LAK ΔSCF on r²SCAN geometries predicts that an O atom (neighbours Ga at 1.90 Å (which has 4 O), Zn at 1.96 Å (4 O), In at 2.13 Å (5 O), Zn at 2.14 Å (4 O); 2.1 Å from the defect) at an O vacancy (charge +2; the missing O was bonded to 1 Ga and 2 Zn; nearest metals Zn at 2.0 Å, Ga at 2.1 Å, Zn at 2.3 Å, In at 3.5 Å and Ga at 3.6 Å) in amorphous mixed oxide of indium, gallium and zinc in the atomic proportions 4:2:3 (remark: not checked against measurements; a learned potential made the glass; without the cell's charged background, about 0.2 eV higher per unit of positive charge) has an oxygen 1s core-level binding energy minus its mean value in the film without defects of 0.54 eV.
HSE06 on r²SCAN geometries predicts that an O atom (bonded to 1 Ga and 2 Zn at 1.83 to 2.01 Å) in amorphous Ga-Zn-O with Ga:Zn = 1:2 (defect-free, quenched sample 2) (remark: such values missed their lab check; a learned potential made the glass) has a ¹⁷O quadrupole coupling constant (C_Q) of 4.06 MHz.
PBE0-D3(BJ)//ωB97X-D3(BJ) gives electron-impact dissociative attachment of HNO gas forming NH and O⁻ (remark: not checked against measurements) a minimum energy thermochemically required for the reaction at 0 K of 3.55 eV.
PBE0-D3(BJ)//ωB97X-D3(BJ) predicts that the electron-induced heterolytic cleavage AlHCl → AlCl⁺ + H⁻ in the gas phase (remark: not checked against measurements) has a minimum energy thermochemically required for the reaction at 0 K of 10.09 eV.
LAK with a full core hole on r²SCAN geometries gives an O atom (neighbours Zn at 1.98 Å (which has 4 O), Zn at 2.00 Å (4 O), In at 2.14 Å (6 O), Zn at 2.16 Å (4 O)) in amorphous In-Zn-O with In:Zn = 1:1 (defect-free, quenched sample 3, 1 eV broadening, energy scale calibrated to ZnO's measured peak) (remark: such values missed their lab check; a learned potential made the glass) an E_onset (O K-edge, σ = 0.25 Mb) of 531.68 eV, a normalized first moment of the O K-edge XAS spectrum over 528–548 eV of 538.31 eV, a photon energy of the 1st of 3 absorption maxima at the oxygen K edge of 533.5 eV, an energy position of oxygen K-edge XANES peak 2 of 3 of 535.6 eV and an energy position of peak 3 of 3 in the O K-edge absorption spectrum of 539.3 eV.
RPBE//r²SCAN+rVV10 predicts that an initially uncovered monoclinic-phase HfO2 (-111) facet following adsorption of 1.5 HF per square nanometre (1.31 nm² cell) has a vacuum level shift relative to the unmodified surface, referenced to the electrostatic potential deep in the slab of -0.01 eV.
PBEsol + non-self-consistent spin-orbit coupling on rescaled r²SCAN geometries predicts that a free-standing (0001) slab, 0.9 nm thick, of hexagonal palladium silicide (P-62m) (5 atomic layers, both faces Pd/Si-terminated and cut 1.75 Å above the next Pd/Si layer, 300 K, current along [11-20]) (remark: not checked against measurements) has a ballistic conductance per unit width G/W of 3.68 G₀/nm, a G_ballistic/A of 0.321 ×10¹⁵ S/m², a ballistic conductance per unit area relative to bulk of 0.917 and a σ/σ_bulk (same constant τ) of 0.917.
transition-state theory on rev-vdW-DF2//r²SCAN+rVV10 gives the reaction [C5H14NSi]* + Hf(NMe2)4 → NMe2* + [C5H14NSi]Hf(NMe2)3* (Hf(NMe2)4 = tetrakis(dimethylamido)hafnium) at a full inhibitor layer of (dimethylamino)trimethylsilane (bound by SiMe3(NMe2) → SiC5H14N* + ½ H2; 2.0 per nm²) on bare Mo(110) (1.54 nm² cell, gas at 10 Pa) (remark: not checked against measurements; with estimated vibrations) a base-10 logarithm of the per-site net rate in s⁻¹ at 150 °C, assuming no competing reactions of -29.5, a base-10 logarithm of the per-site net rate in s⁻¹ at 250 °C, assuming no competing reactions of -25.1 and a base-10 logarithm of the per-site net rate in s⁻¹ at 350 °C, assuming no competing reactions of -22.0.
r²SCAN-D4//PBE0-D3(BJ) gives the gas-phase reaction AlEt2Cl + H2O → AlEt2(OH) + HCl (remark: not checked against measurements) a ΔH(298 K) of reaction of 31.0 kJ mol⁻¹.
LAK on r²SCAN geometries predicts that a Zn atom (bonded to 4 O at 1.93 to 1.99 Å) in amorphous mixed oxide of indium, gallium and zinc in the atomic proportions 1:3:6 (defect-free, quenched sample 2) (remark: such values missed their lab check; a learned potential made the glass) has a ⁶⁷Zn quadrupole coupling C_Q (eQV_zz/h) of 17.3 MHz.
r²SCAN+rVV10 gives a surface Ru atom (bonded to 9 Ru, and to N of the adsorbate; 0.9 Å below the adsorbate-free surface's top heavy atom) beside intact adsorbed NO on Ru(0001), with a quarter layer of O in hcp hollows (2×2) (coverage 0.99 per nm²) a min. Ru-Ru bond distance of 2.72 Å, a largest bonded Ru–Ru distance of 2.79 Å and a Ru–N bond length to the adsorbate of 1.75 Å.
LAK ΔSCF on r²SCAN geometries predicts that an In atom (neighbours O at 2.08, 2.13, 2.31, 2.40 and 2.61 Å; H at 1.81 Å; nearest metal In at 3.22 Å; 1.81 Å from the defect) at an O vacancy holding one H (charge +1; as H on metal; the missing O was bonded to 3 In; nearest metals In at 1.9 Å, In at 2.3 Å, In at 2.4 Å, In at 3.4 Å and In at 4.0 Å) in amorphous In2O3 (remark: not checked against measurements; a learned potential made the glass; without the cell's charged background, about 0.2 eV higher per unit of positive charge) has an indium 3d core-level binding energy minus its mean value in the film without defects of 0.46 eV.
r²SCAN+rVV10 gives the reaction O-Hf(NEt2)3* + H2O + H2O → O-Hf(NEt2)2(OH)* + HNEt2 + H2O (co-reactant's ligand exchange; following O-H* + Hf(NEt2)4 → O-Hf(NEt2)3* + HNEt2; the grafted Hf is bonded to one O and one OH of the surface) on hydroxylated (101) surface of α-cristobalite SiO2, 4.9 OH nm⁻², all single silanols (1.63 nm² cell) a lower limit of the transition-state imaginary frequency of 114 1/cm.
scalar-relativistic ωB97M-V gives the H–Mg pair (neutral atoms, isolated) (lowest electronic state found, relative to the separate atoms) (remark: not checked against measurements) an interatomic potential at 0.6 Å of 29.13 eV, an interatomic potential at 0.7 Å of 19.69 eV, an interatomic potential at 0.8 Å of 13.06 eV, an interatomic potential at 0.9 Å of 8.329 eV, an interatomic potential at 1 Å of 4.993 eV and an interatomic potential at 1.1 Å of 2.682 eV.
transition-state theory on optB88-vdW//r²SCAN+rVV10 gives tricarbonyl(trimethylenemethane)ruthenium adsorbed on a full inhibitor layer of hexafluoroacetylacetone (enol) (bound by Hhfac → C5HO2F6* + ½ H2; 2.7 per nm²), less one molecule per cell, on clean Cu(111) surface (1.48 nm² cell) (remark: not checked against measurements; the inhibitors move aside, over an unknown barrier; with estimated vibrations) an Arrhenius activation energy for molecular desorption (250 °C) of 0.75 eV, a log10(k_des/s⁻¹) for molecular desorption at 150 °C of 8.6, a log10(k_des/s⁻¹) for molecular desorption at 250 °C of 10.4 and a log10(k_des/s⁻¹) for molecular desorption at 350 °C of 11.5.
RPBE//r²SCAN+rVV10 gives the etch step *Ga + *NH2 + HF(g) → *Ga-F + NH3(g) (HF turning NH2 into NH3) on GaN(10-10), with one NH2 on each top Ga and one H on each top N (0.99 nm² cell) (remark: not checked against measurements; a barrierless path may exist; a higher saddle may lie on the way; the saddle covers only a later part of the step) an E_act (measured from the beginning of the reaction pathway) of 0.62 eV and a barrier height relative to the separated reactants of -0.11 eV.